Calculated properties

Q: What does DFT (r2SCAN) give for orthorhombic ZnLaCaSi3 in Fmmm, No. 69?
A: The bare intraband plasma frequency ħω_p is 2.77 eV, the minimum Drude plasma frequency over polarization directions is 2.51 eV, the lowest plasmon frequency is 14.07 eV, the solar absorptance of an opaque sample is 50 %, the daylight transmission at 10 nm thickness is 37 % and the spectral width of the indefinite-permittivity range is 0.00 eV.

Task: estimate the hybrid DFT (HSE06) result for tetragonal BiAg2LaO2S2 in P4mm, No. 99.
Answer: calculated Eg (direct) 1.65 eV, calculated Eg (with SOC) 1.34 eV and calculated minimum direct band gap with spin-orbit coupling 1.44 eV

Task: estimate the DFT (r2SCAN) result for orthorhombic AlCu2YSr2O7 in Ima2, No. 46.
Answer: calculated Eg (direct) 1.21 eV

Q: What does DFT (r2SCAN) give for IrZn2Si in P63/mmc?
A: The Ir 5d partial density of states at the Fermi level per eV per Ir atom is 0.20, the Zn 3d partial density of states at the Fermi level per eV per Zn atom is 0.007 and the Si 3p partial density of states at the Fermi level per eV per Si atom is 0.24.

Q: What does DFT (r2SCAN) give for tetragonal WTa8 in I4/mmm, No. 139?
A: The number of electrons in occupied 5d states per Ta atom is 4.0, the EF-referenced center of mass of the occupied Ta 5d partial DOS is -1.78 eV, the number of electrons in occupied 5d states per W atom is 5.0 and the EF-referenced center of mass of the occupied W 5d partial DOS is -1.98 eV.

Task: estimate the hybrid DFT (HSE06) result for monoclinic CaCs3F7 in Cm, No. 8.
Answer: largest absolute integrated magnetization in any F atomic sphere 0.49 μ_B

Q: What does r²SCAN+rVV10 give for triclinic C30H24MnN4O8 in P-1, No. 2?
A: The number of electrons in occupied 2p states per C atom is 2.4, the normalized first moment of the occupied C 2p projected density of states about the VBM is -6.20 eV, the number of electrons in occupied 2p states per O atom is 4.8 and the normalized first moment of the occupied O 2p projected density of states about the VBM is -5.06 eV.

Q: What does DFT (r2SCAN) give for B2 PdZr in Pm-3m, No. 221?
A: The ratio of absorption cross-section to particle volume for a small sphere suspended in water at wavelengths of 400 to 700 nm is 30 μm²/μm³ and the ratio of absorption cross-section to particle volume for a small sphere suspended in water at wavelengths of 700 to 1350 nm is 4.6 μm²/μm³.

Task: estimate the DFT (r2SCAN) result for triclinic Pu4PaS5 in P-1, No. 2.
Answer: ΔE_hull 0.0 meV atom⁻¹, cohesive energy (E_coh) 5.51 eV atom⁻¹, density 10.37 g cm⁻³ and energy of formation including the spin-orbit interaction -2.064 eV atom⁻¹

Q: What does DFT (r2SCAN) give for rhombohedral In4IrRh2 in R-3m, No. 166?
A: The ε2 at 0.5 eV excluding the intraband (Drude) term is 33, the ε2 at 0.75 eV excluding the intraband (Drude) term is 29, the ε2 at 1 eV excluding the intraband (Drude) term is 17, the ε2 at 1.25 eV excluding the intraband (Drude) term is 15, the ε2 at 1.5 eV excluding the intraband (Drude) term is 24 and the ε2 at 2 eV excluding the intraband (Drude) term is 17.

Q: What does DFT (r2SCAN) give for tetragonal AgPd5La2 in I4/mmm, No. 139?
A: The K0 is 112 GPa.

Task: estimate the hybrid DFT (HSE06) result for NaCeVF6 in P-31c.
Answer: calculated band gap 3.69 eV

Task: estimate the DFT (r2SCAN) result for tetragonal InGeSbO6 in P42nm, No. 102.
Answer: calculated Eg (direct) 1.53 eV and calculated Eg (with SOC) 1.53 eV

Task: estimate the DFT (r2SCAN) result for monoclinic Sn4Cu4Ho3 in C2/m, No. 12.
Answer: DOS(EF) (with SOC) 0.20 per eV per atom

Q: What does r²SCAN+rVV10 give for orthorhombic BiSr4SbO in Cmcm, No. 63?
A: The effective mass of electrons is 0.26 m0.

Task: estimate the DFT (r2SCAN) result for monoclinic Li4O3H3I in P21/m, No. 11.
Answer: ΔE_hull 0.0 meV atom⁻¹, cohesive energy (E_coh) 3.72 eV atom⁻¹, density 2.32 g cm⁻³ and energy of formation including the spin-orbit interaction -1.619 eV atom⁻¹